We ran DFT-PBEsol on rhombohedral Ga5Al3As8 in R3m (-1% strain applied along the [11-20] axis) and found that its volume is 22.7 Å³ per atom. We ran DFT (LDA) on tetragonal PbHfN2 in P4/nmm and found that its harmonic mean of the directional hole effective masses is 0.251 mₑ. We ran rev-vdW-DF2 on monoclinic ZrMo2O8 in C2/m and found that its electron band mass is 1.00 mₑ. When TlCdCrF6 in P312 is calculated with sX-LDA, the magnetization M is 0.33 Bohr magnetons per atom. When Ru3CoCu6Al2 in Cm (+4.5% uniaxial strain along [010], other dimensions held) is calculated with DFT-PBEsol (remark: doubtful), the strain energy per atom is 21.67 meV atom⁻¹. When monoclinic Sc6SnGeO4 in C2/m is calculated with SevenNet-l3i5 (machine-learned potential), the lowest Γ-point phonon frequency excluding acoustic modes (imaginary reported as negative) is -70.37 cm⁻¹. When V2N in P42/mnm is calculated with GFN1-xTB (tight binding), the volume is 10.4 Å³ per atom. When cubic La2AgGa in Fm-3m is calculated with WC, the average DOS within approximately ±0.2 eV of the Fermi level is 1.125 states/eV per atom and the average band velocity magnitude at E_F is 2.648 10⁵ m/s. When rhombohedral SrZn2Au2Al2 in R-3m is calculated with DFT-PBEsol, the lowest Γ-point phonon frequency excluding acoustic modes (imaginary reported as negative) is 32.62 cm⁻¹. When monoclinic KCaPO4 in P21/c is calculated with BLYP, the volume is 17.8 Å³ per atom. When monoclinic C4O2Se4 in P21/c (pressurized to 1.5 GPa) is calculated with HSE06+D3, the d_max from O to its first coordination shell is 1.203 Å and the ΔV/V is -12.22 %. We ran r2SCAN+D3(BJ) on rhombohedral BSe in R-3m (pressurized to 3 GPa) and found that its harmonic mean of the directional hole effective masses is 0.454 mₑ.